DFT results

When scheelite-type RbIO<sub>4</sub> is calculated with r2SCAN, the formation energy is -0.75 eV per atom.
We ran PBEsol with the coupling to phonons on RhPb<sub>2</sub> intermetallic (I4/mmm, tetragonal) and found that its Sommerfeld coefficient γ is 17.25 mJ/(mol K²).
We ran r2SCAN on NaMg<sub>2</sub>Pd<sub>2</sub>Pt intermetallic (P4/mmm, tetragonal) and found that its phonon-limited resistivity at 300 K along the best direction is 3.10 μΩ cm, its ratio of the highest to the lowest resistivity by direction is 2.13, its phonon-limited resistivity at 77 K by Ziman's formula in r2SCAN is 0.72 μΩ cm, its rise of the phonon-limited resistivity with temperature at 300 K in r2SCAN is 0.354 % per K, its Drude lifetime of the electrons at 300 K in r2SCAN is 34.9 fs and its plasma energy in r2SCAN is 6.10 eV.
We ran HSE06+D3 on the cadmium bromide CdBr<sub>2</sub> (Cmcm, orthorhombic) and found that its formation energy is -0.91 eV per atom. In experiments on CdBr2 (R-3m), the formation enthalpy is -75.8 kcal/mol (298 K).
When the cesium nickel antimonide Cs<sub>2</sub>NiSb<sub>2</sub> (Cmcm, orthorhombic) is calculated with Slack's formula on r2SCAN+rVV10's elastic constants, the lattice thermal conductivity at 300 K by Slack's formula is 0.7 W/(m K).
We ran r2SCAN on the lanthanum cobalt boride LaCo<sub>4</sub>B<sub>4</sub> (P4<sub>2</sub>/n, tetragonal) and found that its shear modulus is 116.3 GPa and its Young's modulus is 295 GPa.
We ran PBEsol on the yttrium zinc silicide Y<sub>2</sub>Zn<sub>3</sub>Si (P3m1, trigonal) and found that its resistivity at 300 K of a square wire 8 nm wide is 47.0 μΩ cm.
We ran r2SCAN+rVV10 on Ag<sub>3</sub>IBr<sub>3</sub>Cl (Aem2, orthorhombic) and found that its volume is 26.5 Å³ per atom.